First-principles data

| Crystal | Case | Functional | Remark | Result |
|---|---|---|---|---|
| hydroxylated monoclinic HfO2(-111), with 2.3 terminal OH and 2.3 bridging OH per nm², after replacing 0.8 OH per nm² by Cl | reaction OH(surface) + 1/2 Cl2(g) → Cl(surface) + 1/2 O2(g) + 1/2 H2(g), 1.31 nm² cell | HSE06//r2SCAN+rVV10 | not checked against measurements | coverage-averaged reaction energy, 0 → this coverage 1.23 eV |
| initially bare Ir(111), after adsorbing 5.2 I per nm² | reaction I(g) → I(surface), 0.76 nm² cell | r2SCAN+rVV10 | this method missed its lab check | coverage-averaged reaction energy, 0 → this coverage -3.18 eV |
| Mo(110) slab, initially bare, with Br surface coverage of 4.8 atoms per square nanometre | reaction 1/2 Br2(g) → Br(surface), surface unit cell of 0.84 nm² | RPBE//r2SCAN+rVV10 | r2SCAN+rVV10 missed its lab check | coverage-averaged reaction energy, 0 → this coverage -2.31 eV; ΔEr averaged over the coverage interval starting at 3.6 nm⁻² and ending at this coverage -2.19 eV |
| initially bare Pt(110), after adsorbing 4.6 Cl per nm² | reaction 1/2 Cl2(g) → Cl(surface), 0.87 nm² cell | RPBE//r2SCAN+rVV10 | r2SCAN+rVV10 missed its lab check; its electronic state is in doubt; r2SCAN+rVV10's magnetism here may be an artefact | coverage-averaged reaction energy, 0 → this coverage -1.56 eV; ΔEr averaged over the coverage interval starting at 2.3 nm⁻² and ending at this coverage -1.54 eV |
| Si(100) slab with F surface coverage of 1.7 atoms per square nanometre, built from the bare p(2×2) surface with buckled dimers | reaction HF(g) → F(surface) + 1/2 H2(g), surface unit cell of 1.18 nm² | HSE06//r2SCAN+rVV10 | r2SCAN+rVV10 missed its lab check on metals | coverage-averaged reaction energy, 0 → this coverage -1.86 eV |
| initially clean anatase TiO2(101) after adsorption of 3.4 HF/nm² | reaction HF(g) → HF(surface, split or whole), surface unit cell of 1.16 nm² | rev-vdW-DF2//r2SCAN+rVV10 | not checked against measurements; a rebuilt layer, which a real surface needn't reach | coverage-averaged reaction energy, 0 → this coverage -1.16 eV; ΔEr averaged over the coverage interval starting at 2.6 nm⁻² and ending at this coverage -1.23 eV |
| wurtzite-type ZnO(0001) after fluorination to 5.6 bridge-bonded F nm⁻² and subsequent adsorption of 7.4 HF nm⁻² | reaction HF(g) → HF(surface, split or whole), surface unit cell of 1.08 nm² | HSE06//r2SCAN+rVV10 | not checked against measurements; a rebuilt layer, which a real surface needn't reach; the polar slab has an unscreened field | coverage-averaged reaction energy, 0 → this coverage -1.14 eV; ΔEr averaged over the coverage interval starting at 5.6 nm⁻² and ending at this coverage -0.48 eV |
| initially bare Si0.5Ge0.5(100), with buckled dimers (p(2×2)), after adsorbing 6.5 HCl per nm² | reaction HCl(g) → HCl(surface, split or whole), surface unit cell of 1.23 nm² | HSE06//r2SCAN+rVV10 | r2SCAN+rVV10 missed its lab check on metals; a rebuilt layer, which a real surface needn't reach; one random arrangement of the alloy | coverage-averaged reaction energy, 0 → this coverage -1.55 eV; ΔEr averaged over the coverage interval starting at 4.9 nm⁻² and ending at this coverage -0.75 eV |
| Al(100) slab, initially bare, with F surface coverage of 0.8 atoms per square nanometre | reaction 1/2 F2(g) → F(surface), surface unit cell of 1.27 nm² | RPBE//r2SCAN+rVV10 | r2SCAN+rVV10 missed its lab check | coverage-averaged reaction energy, 0 → this coverage -3.85 eV |
| 4H-SiC(0001), with one H on each top Si atom, after adsorbing 24.4 O per nm² | reaction 1/2 O2(g) → O(surface), 0.98 nm² cell | HSE06//r2SCAN+rVV10 | r2SCAN+rVV10 missed its lab check on metals; a rebuilt layer, which a real surface needn't reach; on the hexagonally stacked one of this polytype's two terraces | coverage-averaged reaction energy, 0 → this coverage -3.56 eV; ΔEr averaged over the coverage interval starting at 12.2 nm⁻² and ending at this coverage -2.85 eV |
| Ru(0001) slab, initially bare, with F surface coverage of 15.9 atoms per square nanometre | reaction F(g) → F(surface), surface unit cell of 0.76 nm² | r2SCAN+rVV10 | this method missed its lab check | coverage-averaged reaction energy, 0 → this coverage -3.79 eV |
| initially bare α-Al2O3(0001), after adsorbing 0.7 HF per nm² | reaction HF(g) → HF(surface, split or whole), 1.37 nm² cell | RPBE//r2SCAN+rVV10 | not checked against measurements | coverage-averaged reaction energy, 0 → this coverage -2.06 eV |
| GaN(0001), with NH2 on three in four of the top Ga atoms and NH3 on the rest, after replacing 1.0 NH2 per nm² by F | reaction NH2(surface) + HF(g) → F(surface) + NH3(g), 1.05 nm² cell | rev-vdW-DF2//r2SCAN+rVV10 | not checked against measurements; the polar slab has an unscreened field | coverage-averaged reaction energy, 0 → this coverage -1.25 eV |
| Ge(111), with one H on each top Ge atom, after replacing 2.4 H per nm² by I | reaction H(surface) + HI(g) → I(surface) + H2(g), 1.25 nm² cell | (RPA+rSE)@PBEsol//r2SCAN+rVV10 | r2SCAN+rVV10 missed its lab check on metals | coverage-averaged reaction energy, 0 → this coverage -1.10 eV |
| Ag(111) slab, initially bare, with Cl surface coverage of 4.6 atoms per square nanometre | reaction Cl(g) → Cl(surface), surface unit cell of 0.86 nm² | r2SCAN+rVV10 | this method missed its lab check | coverage-averaged reaction energy, 0 → this coverage -3.34 eV |
| rearranged form of α-cristobalite SiO2(101) with NH2, after replacing 2.5 NH2 per nm² by Cl | reaction NH2(surface) + HCl(g) → Cl(surface) + NH3(g), 1.63 nm² cell | RPBE//r2SCAN+rVV10 | not checked against measurements; the surface is metastable, as it has a lower form | coverage-averaged reaction energy, 0 → this coverage -0.36 eV; ΔEr averaged over the coverage interval starting at 1.2 nm⁻² and ending at this coverage -0.32 eV |
| initially bare Cu(111), after adsorbing 18.2 Br per nm² | reaction HBr(g) → Br(surface) + 1/2 H2(g), 0.66 nm² cell | RPBE//r2SCAN+rVV10 | r2SCAN+rVV10 missed its lab check; a rebuilt layer, which a real surface needn't reach | coverage-averaged reaction energy, 0 → this coverage -0.03 eV |
| TiN(100) slab, initially bare, with H surface coverage of 16.8 atoms per square nanometre | reaction 1/2 H2(g) → H(surface), surface unit cell of 0.71 nm² | rev-vdW-DF2//r2SCAN+rVV10 | not checked against measurements; a rebuilt layer, which a real surface needn't reach | coverage-averaged reaction energy, 0 → this coverage 0.05 eV; ΔEr averaged over the coverage interval starting at 11.2 nm⁻² and ending at this coverage -0.01 eV |
| initially bare rutile SnO2(110) surface at HCl coverage of 0.8 nm⁻² | reaction HCl(g) → HCl(surface, split or whole), surface unit cell of 1.29 nm² | HSE06//r2SCAN+rVV10 | not checked against measurements; sensitive to the slab's thickness | coverage-averaged reaction energy, 0 → this coverage -2.16 eV |
| initially bare monoclinic ZrO2(-111), after adsorbing 5.3 HBr per nm² | reaction HBr(g) → HBr(surface, split or whole), 1.33 nm² cell | r2SCAN+rVV10 | not checked against measurements; a rebuilt layer, which a real surface needn't reach | coverage-averaged reaction energy, 0 → this coverage -1.74 eV; ΔEr averaged over the coverage interval starting at 3.0 nm⁻² and ending at this coverage -1.33 eV |
| NiAl(110) slab, initially bare, with Cl surface coverage of 17.3 atoms per square nanometre | reaction 1/2 Cl2(g) → Cl(surface), surface unit cell of 0.92 nm² | rev-vdW-DF2//r2SCAN+rVV10 | r2SCAN+rVV10 missed its lab check; a rebuilt layer, which a real surface needn't reach | coverage-averaged reaction energy, 0 → this coverage -1.79 eV; ΔEr averaged over the coverage interval starting at 13.0 nm⁻² and ending at this coverage -1.53 eV |
| initially bare amorphous InGaZnO4, after replacing 1.7 O per nm² by 2 Cl each | reaction O(surface) + 2 HCl(g) → 2 Cl(surface) + H2O(g), 1.16 nm² cell | RPBE//r2SCAN+rVV10 | not checked against measurements; one patch of a glass that a learned potential made | coverage-averaged reaction energy, 0 → this coverage -2.12 eV; ΔEr averaged over the coverage interval starting at 0.9 nm⁻² and ending at this coverage -1.99 eV |
| initially bare RuAl(110), after adsorbing 16.0 F per nm² | reaction HF(g) → F(surface) + 1/2 H2(g), 1.00 nm² cell | r2SCAN+rVV10 | this method missed its lab check; a rebuilt layer, which a real surface needn't reach; r2SCAN+rVV10's magnetism here may be an artefact | coverage-averaged reaction energy, 0 → this coverage -1.46 eV |
| rearranged configuration of a-Si3N4 with surface NH2 and NH after Br-for-NH2 substitution at 3.4 nm⁻² | reaction NH2(surface) + 1/2 Br2(g) → Br(surface) + 1/2 N2(g) + H2(g), surface unit cell of 1.16 nm² | r2SCAN+rVV10 | not checked against measurements; a rebuilt layer, which a real surface needn't reach; its edge-sharing tetrahedra may be unusually reactive; one patch of a glass that a learned potential made | coverage-averaged reaction energy, 0 → this coverage 0.16 eV |